DFT results

an O vacancy with 2 of its neighboring O swapped for 2 N, near the a-HfO₂/a-In₂O₃ interface (0.6 Å into the amorphous In2O3 from interface 1) was studied in TASK (remark: one site in one model; the glass itself may hold the carrier; the defect moves or rebonds away from this site; includes a wider rearrangement of the stack; an unsure charge correction; the same calculation in HSE06 missed its lab check), where its E(+3/+2) − EV, with EV of amorphous In₂O₃ equals 1.77 eV.